Computed values

Cr1 Ni6 Sn1 (P4/mmm, No. 123), +2% uniaxial strain along [001]; PBEsol; density of states within about 0.2 eV of the Fermi level: 0.911 states/eV per atom; spin polarisation near the Fermi level: 61.26 %; largest spin moment on one atom: 1.698 μB; magnetocrystalline anisotropy (positive for an easy axis): 0.011 meV/atom; magnetocrystalline anisotropy per volume (positive for an easy axis): 0.155 MJ/m³; orbital moment of the most magnetic element: 0.005 μB
Sb1 Ta5 (Cmmm, No. 65); MS-B86bl; density of states within about 0.2 eV of the Fermi level: 0.741 states/eV per atom; energy relative to the P2/m structure: 4.19 meV/atom
O4 Ti1 V1 (I4̄m2, No. 119); AM05; density of states within about 0.2 eV of the Fermi level: 0.529 states/eV per atom; spin polarisation near the Fermi level: 89.18 %; largest spin moment on one atom: 0.901 μB
CoSc2O (R-3m), -3% uniaxial strain along [0001], other dimensions held; PBEsol; density of states within about 0.2 eV of the Fermi level: 0.639 states/eV per atom; mean Fermi velocity: 3.405 10⁵ m/s; energy relative to the unstrained cell: 9.604 meV/atom; uniaxial stress, positive in tension: -8.265 GPa
Cr2 N4 Nb1 W1 (P3m1, No. 156), +1.6% biaxial strain in the (0001) plane, other dimensions held; MN15-L; density of states within about 0.2 eV of the Fermi level: 0.364 states/eV per atom
CsCl-type RhIn, +1.5% biaxial strain in the (001) plane; r²SCAN; density of states within about 0.2 eV of the Fermi level: 0.504 states/eV per atom; mean Fermi velocity: 4.302 10⁵ m/s; energy relative to the unstrained cell: 1.002 meV/atom; mean in-plane stress, positive in tension: 1.958 GPa
Sn1 Ti2 (P6₃/mmc, No. 194); N12; density of states within about 0.2 eV of the Fermi level: 0.640 states/eV per atom
Al1 Mn4 Ni3 (Immm, No. 71); PBEsol (remark: doubtful); density of states within about 0.2 eV of the Fermi level: 0.847 states/eV per atom; spin polarisation near the Fermi level: -2.36 %; largest spin moment on one atom: 2.177 μB